First-principles data

Task: estimate the HSE result for Cu2TiSe3 (space group C2/m, monoclinic).
Answer: calculated smallest valence-to-conduction band separation at the same k-point 1.02 eV and calculated E_g^SOC 0.82 eV

Task: estimate the r²SCAN result for Hf5Co4In (space group P4/mmm, tetragonal).
Answer: Bader partial charge averaged over Hf sites 1.26 e, Bader partial charge averaged over Co sites -1.36 e and Bader partial charge averaged over In sites -0.85 e

Task: estimate the r²SCAN result for Ti3CoIr2Ga2Al (space group Amm2, orthorhombic).
Answer: Co spin moment magnitude (with SOC) 0.75 μ_B

Q: What does r2SCAN+U shifted to the HSE06 gap give for Rb2TlMn2F7 (space group I4/mmm, tetragonal)?
A: The photon energy hν at the 1 per micron onset of direct absorption is 5.20 eV, the calculated E_onset − E_g is 0.40 eV, the photon energy hν at the 10 per micron onset of direct absorption is 6.53 eV, the direct contribution to the absorption coefficient at 589 nm is 0.00 per μm and the theoretical maximum power conversion efficiency of a 0.5 μm thick solar cell from direct absorption is 0.0 %.

Q: What does r2SCAN+rVV10 give for C16H11BrI2Te (space group P-1, triclinic)?
A: The Te-site V_zz is -42.2 ×10²¹ V/m², the tellurium electric field gradient (EFG) asymmetry parameter is 0.43, the Br-site V_zz is 69.5 ×10²¹ V/m², the bromine electric field gradient (EFG) asymmetry parameter is 0.04, the absolute value of the nuclear quadrupole coupling constant of bromine is 519 MHz and the highest pure quadrupole resonance frequency of bromine is 260 MHz.

Task: estimate the r²SCAN result for CaPdNpSe3 (space group P21/m, monoclinic).
Answer: Ca-site V_zz 0.96 ×10²¹ V/m², calcium electric field gradient (EFG) asymmetry parameter 0.36, absolute value of the nuclear quadrupole coupling constant of calcium 0.947 MHz and highest pure quadrupole resonance frequency of calcium 0.200 MHz

Q: What does r²SCAN give for Pb2In(PO4)(P2O7) (space group P21/c, monoclinic)?
A: The elastic constant C11 is 146 GPa, the elastic constant C12 is 38.2 GPa, the elastic constant C13 is 37.3 GPa, the elastic constant C22 is 77.8 GPa, the elastic constant C23 is 31.1 GPa and the elastic constant C33 is 117 GPa.

Q: What does r2SCAN+rVV10 give for Ta2PdSe4S2 (space group C2/m, monoclinic)?
A: The CIELAB lightness is 66, the CIE a* is -1, the CIELAB b* (+ yellow, − blue) is 1 and the CIELAB chroma is 2.